Simulation summary

## Na2WO2F4 in Pbcn
r2SCAN shifted to the HSE06 gap results
refractive index at 589 nm for light polarized along a: 1.67
refractive index for 589 nm light polarised parallel to the b-axis: 1.62
refractive index n in the crystallographic c direction at λ = 589 nm: 1.57

## orthorhombic Sr2ZnTe3 in Pnma, orthorhombic
r2SCAN+rVV10 shifted to the HSE06 gap results
refractive index at 589 nm for light polarized along a: 2.84
refractive index for 589 nm light polarised parallel to the b-axis: 2.82
refractive index n in the crystallographic c direction at λ = 589 nm: 2.84

## monoclinic indium sulfide iodide in P21/c, monoclinic
r2SCAN+rVV10 shifted to the HSE06 gap results
principal refractive index at 589 nm (14° from a): 2.40
refractive index at 38° from [001] at a wavelength of 589 nm: 2.47
refractive index for 589 nm light polarised parallel to the b-axis: 2.50

## triclinic Au(O2)F4 in P-1, triclinic
r2SCAN+rVV10 shifted to the HSE06 gap results
refractive index at 31° from [001] at a wavelength of 589 nm: 0.50
principal refractive index at 589 nm (16° from a): 0.62
real part of the refractive index at 589 nm with the electric field 24° off the b axis: 1.72

## rhombohedral LiTlPb2Br6 in R3, rhombohedral
r2SCAN shifted to the HSE06 gap with spin–orbit coupling results
n(E ⊥ c) at 589 nm: 2.38
refractive index n in the crystallographic c direction at λ = 589 nm: 2.36

## C2H3KN8O2 in P-1
r2SCAN+rVV10 shifted to the HSE06 gap results
real part of the refractive index at 589 nm with the electric field 26° off the b axis: 1.47
principal refractive index at 589 nm (41° from a): 1.89
refractive index at 8° from [001] at a wavelength of 589 nm: 2.17

## C19H17NO3 in P-1
r2SCAN+rVV10 shifted to the HSE06 gap results
real part of the refractive index at 589 nm with the electric field 37° off the b axis: 1.59
refractive index at 34° from [001] at a wavelength of 589 nm: 2.04
principal refractive index at 589 nm (39° from a): 2.27

## monoclinic C10H8Cu2N8 in P21/c, monoclinic
r2SCAN+rVV10 shifted to the HSE06 gap results
n(589 nm) nearly ⊥ ab: 2.11
refractive index for 589 nm light polarised parallel to the b-axis: 2.48
principal refractive index at 589 nm (9° from a): 3.01